Simulation summary

| Crystal | Symmetry | System | Functional | Remark | Result |
|---|---|---|---|---|---|
| Y<sub>3</sub>Co<sub>2</sub>Zn | P4/mmm | - | r²SCAN | - | N(E) within ~0.2 eV of E<sub>F</sub> 0.632 states/eV per atom; spin polarization around the Fermi energy 12.19 %; largest on-site spin moment 1.416 Bohr magnetons |
| WMo<sub>2</sub> | Cmme | - | GGA-PBEsol | - | N(E) within ~0.2 eV of E<sub>F</sub> 0.584 states/eV per atom; Drude plasma energy ħω_p averaged over directions 7.898 eV; direction-averaged resistivity scaling figure of merit (ρ<sub>0λ</sub>) 7.001 10⁻¹⁶ Ω m² |
| LaCuGa2Al4 | P4/mmm | - | r²SCAN+SOC | - | N(E) within ~0.2 eV of E<sub>F</sub> 0.228 states/eV per atom |
| BaAuZn2Ga | Imm2 | at 2 GPa | r²SCAN | - | N(E) within ~0.2 eV of E<sub>F</sub> 0.451 states/eV per atom |
| WRuAl<sub>2</sub> | P4/mmm | - | DFT-LDA | - | N(E) within ~0.2 eV of E<sub>F</sub> 0.731 states/eV per atom; mean Fermi velocity ⟨v<sub>F</sub>⟩ 4.502 10⁵ m/s |
| HfCuRhIn | F-43m | - | SG4 | - | N(E) within ~0.2 eV of E<sub>F</sub> 0.600 states/eV per atom; mean Fermi velocity ⟨v<sub>F</sub>⟩ 4.231 10⁵ m/s; Drude plasma energy ħω_p averaged over directions 4.270 eV; direction-averaged resistivity scaling figure of merit (ρ<sub>0λ</sub>) 12.16 10⁻¹⁶ Ω m² |
| Ni4Au | C2/m | on the lattice of Pt4Au | PBEsol+SOC | - | N(E) within ~0.2 eV of E<sub>F</sub> 1.954 states/eV per atom; largest on-site spin moment 0.735 Bohr magnetons; magnitude of the largest atomic orbital magnetic moment 0.101 Bohr magnetons |
| Sc<sub>6</sub>RuP<sub>2</sub> | P-62m | - | GGA-PBEsol | - | N(E) within ~0.2 eV of E<sub>F</sub> 1.150 states/eV per atom; G<sub>H</sub> 44.22 GPa; Young's modulus E in the Hill approximation 115.1 GPa; elastic tensor component C<sub>11</sub> 148.0 GPa; elastic tensor component C<sub>12</sub> 87.84 GPa; elastic tensor component C<sub>13</sub> 67.02 GPa |
| Pb3Si5 | R3m | - | optB88-vdW | - | N(E) within ~0.2 eV of E<sub>F</sub> 0.089 states/eV per atom |
| RuPt<sub>5</sub> | Cmmm | on the lattice of RuIr5 | GGA-PBEsol | - | N(E) within ~0.2 eV of E<sub>F</sub> 1.405 states/eV per atom |
| MoGeSi | P4/mmm | - | r²SCAN | - | N(E) within ~0.2 eV of E<sub>F</sub> 0.102 states/eV per atom; Drude plasma energy ħω_p averaged over directions 2.159 eV; Drude ħω_p (ab-plane component) 1.988 eV; Drude plasma frequency for light polarized along c 2.466 eV; direction-averaged resistivity scaling figure of merit (ρ<sub>0λ</sub>) 61.56 10⁻¹⁶ Ω m²; basal-plane ρλ 67.81 10⁻¹⁶ Ω m² |
| SnGe | Pmma | - | GGA-PBEsol | - | N(E) within ~0.2 eV of E<sub>F</sub> 0.100 states/eV per atom |
| Ti<sub>5</sub>Te | C2/m | - | HSE | - | N(E) within ~0.2 eV of E<sub>F</sub> 0.469 states/eV per atom |
| LaPdSi | I4<sub>1</sub>md | +2.25% uniaxial strain along [110], other dimensions held | HSE | - | N(E) within ~0.2 eV of E<sub>F</sub> 0.463 states/eV per atom; E<sub>strain</sub> 4.741 meV atom⁻¹; stress along the uniaxial loading direction (positive for tension) 2.923 GPa |
| YTi<sub>2</sub>Mn<sub>3</sub> | P4/mmm | - | GGA-PBEsol | - | N(E) within ~0.2 eV of E<sub>F</sub> 0.947 states/eV per atom; spin polarization around the Fermi energy -59.09 %; G<sub>H</sub> 52.21 GPa; Young's modulus E in the Hill approximation 136.8 GPa; elastic tensor component C<sub>11</sub> 221.4 GPa; elastic tensor component C<sub>12</sub> 56.01 GPa |
| TiRu<sub>3</sub>Al<sub>2</sub> | Cmmm | - | r²SCAN+SOC | - | N(E) within ~0.2 eV of E<sub>F</sub> 0.695 states/eV per atom |
| Hf<sub>2</sub>Pb | I4/mmm | - | DFT-LDA | - | N(E) within ~0.2 eV of E<sub>F</sub> 0.485 states/eV per atom; mean Fermi velocity ⟨v<sub>F</sub>⟩ 3.527 10⁵ m/s |
| TaNiSb | P63/mmc | - | r²SCAN+rVV10 | doubtful | N(E) within ~0.2 eV of E<sub>F</sub> 0.666 states/eV per atom |
| SrPtAl | P-62m | on the lattice of CaPtAl | HSE | - | N(E) within ~0.2 eV of E<sub>F</sub> 0.382 states/eV per atom |
| CdAgBi | P6<sub>3</sub>mc | - | GGA-PBEsol | - | N(E) within ~0.2 eV of E<sub>F</sub> 0.387 states/eV per atom; G<sub>H</sub> 7.67 GPa; Young's modulus E in the Hill approximation 22.08 GPa; elastic tensor component C<sub>11</sub> 73.74 GPa; elastic tensor component C<sub>12</sub> 67.86 GPa; elastic tensor component C<sub>13</sub> 49.15 GPa |
| CaLa2Ga3 | P4/mmm | - | OFR2 | - | N(E) within ~0.2 eV of E<sub>F</sub> 0.725 states/eV per atom |
| Ba<sub>2</sub>Sc<sub>2</sub>P<sub>2</sub>C | I4/mmm | - | HSE | - | N(E) within ~0.2 eV of E<sub>F</sub> 0.075 states/eV per atom |
| Nd<sub>2</sub>AuZnSi<sub>2</sub> | P-6m2 | at 6 GPa | optB88-vdW+U+SOC | - | N(E) within ~0.2 eV of E<sub>F</sub> 0.623 states/eV per atom; largest on-site spin moment 2.895 Bohr magnetons; magnitude of the largest atomic orbital magnetic moment 1.359 Bohr magnetons |
| Bi2Te3-type indium(III) telluride | - | +2.4% uniaxial strain along [0001], other dimensions held | DFT-LDA | - | N(E) within ~0.2 eV of E<sub>F</sub> 0.399 states/eV per atom |